rev-vdW-DF2//r2SCAN+rVV10 gives the reaction O-Ga(NMe2)2* + H2O → O-Ga(NMe2)(OH)* + HNMe2 (co-reactant's ligand exchange; following O-H* + Ga(NMe2)3 → O-Ga(NMe2)2* + HNMe2; the grafted Ga is bonded to one O and one OH of the surface) on hydroxylated rutile SnO₂ (110) surface with terminal and bridging OH densities of 4.7 and 4.7 nm⁻² respectively (1.29 nm² supercell) (remark: r2SCAN+rVV10 missed its lab check on barriers; a barrierless path may exist; a structure isn't fully relaxed; charge probably enters the slab's conduction band, so it's sensitive to the k-mesh and method; sensitive to the slab's thickness; the reference surface relaxed to a lower form; the starting surface has a lower form; the surface rearranged as it relaxed) an activation barrier relative to the adsorbed state of 0.37 eV.
TASK on r2SCAN+rVV10 geometries predicts that a shorted capacitor of wurtzite Al₀.₆₇Sc₀.₃₃N (0001) between a tungsten (110) bottom electrode and an aluminum (111) top electrode (8 cation planes thick, ordered alloy with zigzag chains of the rarer cation, bcc W and fcc Al strained to fit the film, abrupt single-domain model, at the bottom electrode) (remark: the same calculation in r2SCAN+rVV10 missed its lab check; an electrode reconstructed; includes any change in the interface's bonding) has a switching-induced shift of the electron injection barrier (P away from minus toward the electrode) of -0.61 eV.